Simulation summary

- rhombohedral TlSe in #166: r²SCAN total magnetic moment per atom 0.00 μB/atom
- orthorhombic SnPb2F6 in #62: r2SCAN+rVV10 total magnetic moment per atom 0.00 μB/atom
- rhombohedral CuI3 in #166: r2SCAN+D4 total magnetic moment per atom 0.00 μB/atom
- tetragonal Zn3HgS4 in #121: r²SCAN total magnetic moment per atom 0.00 μB/atom
- Cs2Pd3Te4 in Fmmm: r2SCAN+rVV10 total magnetic moment per atom 0.00 μB/atom
- orthorhombic AsP in #62: vdW-DF-cx total magnetic moment per atom 0.00 μB/atom
- LaIrGeO in P4/nmm: r²SCAN total magnetic moment per atom 0.00 μB/atom
- orthorhombic Tl3SeCl in #63: r2SCAN+rVV10 total magnetic moment per atom 0.00 μB/atom
- rhombohedral AgYSe2 in #166: HSE total magnetic moment per atom 0.00 μB/atom
- cubic NbTi in #221: r²SCAN total magnetic moment per atom 0.00 μB/atom
- rhombohedral PbCsF3: r2SCAN+rVV10 total magnetic moment per atom 0.00 μB/atom
- monoclinic InCuGe2P4 in #7: r²SCAN total magnetic moment per atom 0.00 μB/atom
- orthorhombic PbSmO4B in #38: GGA-PBEsol (remark: 4f moments left out) total magnetic moment per atom 0.00 μB/atom
- AcPdSn in Pnma: r²SCAN total magnetic moment per atom 0.00 μB/atom
- monoclinic Cd2TaB3O9 in #15: r2SCAN+rVV10 total magnetic moment per atom 0.00 μB/atom
- Li4H in Pm-3m: r²SCAN total magnetic moment per atom 0.00 μB/atom